Computed values

Ti3As2S6 (R-3m) by r²SCAN+rVV10 → formation energy -1.23 eV per atom